According to LDA on r²SCAN+rVV10 geometries, a free-standing (110) slab of tetragonal (P42/nmc) HfO2 with 6 cation layers (indexed on a 3.6 × 3.6 × 5.2 Å cell, with 2 NH3 taken up on each face per 26 Å² cell) (remark: not checked against measurements) has a total energy of the corresponding bulk phase relative to the bulk m-phase (P21/c) of 114.6 meV per cation.

According to r²SCAN+rVV10, a free-standing (110) slab of tetragonal (P42/nmc) Hf0.5Zr0.5O2 with 6 cation layers (indexed on a 3.6 × 3.6 × 5.2 Å cell, Hf and Zr in alternate planes, with 2 × (O replaced by 2 F) on each face per 26 Å² cell) (remark: not checked against measurements) has a total energy of the corresponding bulk phase relative to the bulk m-phase (P21/c) of 94.9 meV per cation.

According to LDA on r²SCAN+rVV10 geometries, a free-standing (111) film of 5 cation layers cut from non-polar orthorhombic (Pbcn) ZrO2 (indexed on a 5.0 × 5.6 × 5.2 Å cell, with 4 H2O taken up on each face per 48 Å² cell) (remark: not checked against measurements) has a total energy of the corresponding bulk phase relative to the bulk m-phase (P21/c) of 198.1 meV per cation.